formula  space group  case  method  remark  result
ordered W0.25Mo0.75Te2  Imm2  -1.5% biaxial strain in the (010) plane  optB88-vdW  -  calculated E_gap 0.79 eV
Ba2IrZnN  P4/mmm  -2% uniaxial strain along [110]  DFT-HSE06  without LO-TO splitting  highest optical phonon frequency at Γ 793 cm⁻¹
CaPt4Ag  F-43m  -  DFT-HSE06  doubtful: it includes the strain energy of another functional's geometry  E_f -0.61 eV/atom
Al5P2As2Bi  R3m  -1.5% biaxial strain in the (0001) plane, other dimensions held  r2SCAN+SOC  -  D(E) averaged from about 0.2 eV below to about 0.2 eV above E_F 0.071 states/eV per atom
Mg2ZnN2  I4/mmm  -  DFT-r2SCAN  -  calculated E_gap 0.70 eV
Tl2SeSO5  P1  -  DFT-PBEsol  -  m_e* 1.40 m_e
La3AuZn2  P4/mmm  -  DFT (LDA)  -  E_f -0.43 eV/atom
BaRhO6I  P312  -  DFT-PBEsol  -  Θ_D (elastic) 355.2 K
Ti2VC2Si  P63mc  -  WC  doubtful: it includes the strain energy of another functional's geometry  E_f -0.84 eV/atom
ordered MgSe0.5Te0.5  P3m1  +6.75% shear strain between [0001] and [1-100]  DFT-r2SCAN  without LO-TO splitting  highest optical phonon frequency at Γ 296 cm⁻¹
LiRhF4  Cmmm  -1.2% uniaxial strain along [010]  Hartree-Fock+SOC  -  calculated direct band gap 15.97 eV
Ag8Al  I4/mmm  +3% biaxial strain in the (110) plane, other dimensions held  GFN1-xTB (tight binding)  -  strain energy 19.18 meV/atom; mean biaxial stress (tension positive) 5.061 GPa
NbRuIr2  P4/mmm  -  PET-MAD-S 1.6 (machine-learned potential)  -  minimum optical phonon frequency ω_min at the Γ point (imaginary modes negative) 114.1 cm⁻¹
Pd2Ni  I4/mmm  -  EAM (force field)  without LO-TO splitting  highest optical phonon frequency at Γ 227 cm⁻¹
AlVO4  F-43m  -  DD-RSH-CAM  -  calculated direct band gap 8.484 eV
ScVO4  P2/c  -  DFT-r2SCAN  -  minimum distance from V to any other atom 1.716 Å